First-principles data

Calculations on orthorhombic Ba2SnGe (Amm2) with HSE06 yield a minimum optical phonon frequency ω_min at the Γ point (imaginary modes negative) of 66.72 cm⁻¹.

Calculations on monoclinic Na2MgZrS4 (P2/m) with SevenNet-l3i5 (machine-learned potential) yield a Hill shear modulus of 25.60 GPa, an E_VRH of 65.55 GPa, a ν_VRH of 0.281, a vL (polycrystal) of 5.354 km s⁻¹, an aggregate shear-wave velocity VS of 2.957 km s⁻¹ and an elastic Debye temperature θD of 358.2 K.

With PBEsol, we obtain for orthorhombic Rb3ClI2 (Immm) an average volume per atom of 43.9 A^3/atom.

With rMS-RPBEl, we obtain for orthorhombic Hf2MoSi6 (C222) an average volume per atom of 15.1 A^3/atom.

With LDA, we obtain for orthorhombic Cd3HgTe4 (Pmm2) a formation energy per atom of -0.31 eV per atom.

With SevenNet-l3i5 (machine-learned potential), we obtain for orthorhombic TiTaNb2 (Pmmm) (remark: without LO-TO splitting) a highest Γ-point phonon frequency of 201 cm⁻¹.

With HISS, we obtain for trigonal WCrSi2C4 (P3m1) a magnetic moment of 0.31 Bohr magnetons per atom.

Calculations on Sn2CuO2Cl2 (C2/m) with r2SCAN+rVV10 yield a formation energy per atom of -1.19 eV per atom.

Calculations on CsKH2I4 (I422) (at 1.5 GPa) with r2SCAN (remark: without LO-TO splitting) yield a highest Γ-point phonon frequency of 827 cm⁻¹.

With PBEsol, we obtain for tetragonal Zr2AgAs4 (P-4m2) a minimum optical phonon frequency ω_min at the Γ point (imaginary modes negative) of 64.59 cm⁻¹.

With r2SCAN, we obtain for rhombohedral BaNi3 (R-3m) (-1% uniaxial strain along [0001]) (remark: without LO-TO splitting) a highest Γ-point phonon frequency of 262 cm⁻¹.

With N12, we obtain for trigonal Mg2H2O3 (P-3m1) (-1% uniaxial strain along [11-20]) a calculated minimum vertical band gap of 4.207 eV.

Calculations on tetragonal Sc5Co4Fe (P4/mmm) with PET-OMat-S (machine-learned potential) yield a second-order elastic constant C44 of 45.89 GPa, a ν_VRH of 0.305, a vL (polycrystal) of 5.681 km s⁻¹, an aggregate shear-wave velocity VS of 3.008 km s⁻¹ and an elastic Debye temperature θD of 404.3 K.

Calculations on tetragonal BaMg2As2 (I4/mmm) with r2SCAN yield a calculated minimum vertical band gap of 1.437 eV.

Calculations on cubic Cu3HgAl8 (Pm-3m) with HSE06 yield a K0 of 92 GPa.

Calculations on trigonal Al2NP (P3m1) with LDA yield an average volume per atom of 14.7 A^3/atom.

With LC-ωPBE+SOC, we obtain for monoclinic Pb2CdS2Se (Cm) (+1% biaxial strain in the (001) plane) a calculated minimum vertical band gap of 4.918 eV.

With PBEsol, we obtain for fluorite-type PtAl2 (Fm-3m) (+1.2% uniaxial strain along [111]) (remark: without LO-TO splitting) a highest Γ-point phonon frequency of 297 cm⁻¹.

With r2SCAN, we obtain for LaGaSe2 (P21) (+1% biaxial strain in the (001) plane) a minimum optical phonon frequency ω_min at the Γ point (imaginary modes negative) of 60.75 cm⁻¹.

Calculations on cubic Be3MgTe4 (P-43m) with HSE06 yield an average volume per atom of 25.0 A^3/atom.

With r2SCAN, we obtain for Ag2AlGaO4 (P-6m2) (2 + 2 superlattice) a crystal density of 6.786 g/cc, a mean nearest-neighbour (NN) spacing of 1.995 Å, a cell length a of 2.935 Å, a lattice constant c of 24.69 Å, an average nearest-neighbor distance around Al (CN = 6) of 1.938 Å and an average nearest-neighbor distance around Ga (CN = 6) of 1.980 Å.

With HSE06, we obtain for cubic NbCo2Cu (Fm-3m) a ν_VRH of 0.331.

With r2SCAN+SOC, we obtain for tetragonal TiMoGe (P4/nmm) a near-Fermi-level density of states (DOS, window half-width ≈ 0.2 eV) of 0.766 states/eV per atom.

With rVV10, we obtain for rhombohedral GaScSeTe2 (R-3m) a near-Fermi-level density of states (DOS, window half-width ≈ 0.2 eV) of 0.503 states/eV per atom.

Calculations on monoclinic La2Zn3Al (Cm) with PBEsol yield a minimum optical phonon frequency ω_min at the Γ point (imaginary modes negative) of 70.44 cm⁻¹, an electron-phonon coupling parameter of 0.495 and an electronic mean free path ℓ at 300 K of 3.767 nm.

Calculations on tetragonal Ba2AgPO6 (I4/m) with SevenNet-l3i5 (machine-learned potential) (remark: doubtful: it relaxed to a cell whose proportions differ from the given one's by over 8%) yield a formation energy per atom of -1.78 eV per atom.

Calculations on hexagonal Hf2Zr3NbN6 (P-62m) with TM yield a formation energy per atom of -1.74 eV per atom.

With DD-PBE0, we obtain for alpha-AgGaO2 (R-3m) a calculated minimum vertical band gap of 3.515 eV. Experimentally, AgGaO2 (β, cristobalite structure, Pna21) has a band gap of 2.18 eV.

Calculations on SrMgAg2Si2 (P-3m1) with PBEsol yield a calculated electronic band gap of 0.00 eV.

With CHGNet 0.3.0 (machine-learned potential), we obtain for cubic Ni4N (Pm-3m) a minimum optical phonon frequency ω_min at the Γ point (imaginary modes negative) of -140.8 cm⁻¹.

With GW (G0W0@HSE06), we obtain for monoclinic In2Ge2O7 a calculated electronic band gap of 4.70 eV. Experimentally, In2Ge2O7 (C2/m) has a band gap of 4.43 eV.

With HSE06, we obtain for tetragonal SrAl2S4 (I422) a calculated minimum vertical band gap of 5.031 eV.